HISS predicts that an O vacancy with added S near the interface of monoclinic HfO2(001) on amorphous SiO2 (0.2 Å into the monoclinic HfO2 from interface 1) (remark: one site in one model; the defect moves or rebonds away from this site; includes a wider rearrangement of the stack; the same calculation in HSE06 missed its lab check) has a Fermi level above the monoclinic HfO2 VBM at which charge states +2 and 0 have equal formation energy of 3.05 eV.